DFT results

Cs₄RbBiNbO₃ (Pca2₁, orthorhombic) / r2SCAN+rVV10 / calculated band gap 0.00 eV
full-Heusler Co₂CrGe(331) / r2SCAN / electron work function 4.23 eV